First-principles data

PBEsol ΔSCF on r²SCAN geometries run on monoclinic hafnium oxide (space group P2₁/c), Mg_Hf–Y_Hf pair, charge -1, atom: O with 1 O at 1.50 Å, 1 Mg at 2.08 Å, 1 Hf at 2.21 Å and 1 Y at 2.85 Å, 2.1 Å from the defect (remark: such values missed their lab check; less sure, as charge may have moved towards the hole) finished: core-level O 1s binding-energy shift (relative to the same site in the perfect crystal) = 1.84 eV, core-level O 1s binding-energy shift (relative to the mean over O's sites in the perfect crystal) = 1.61 eV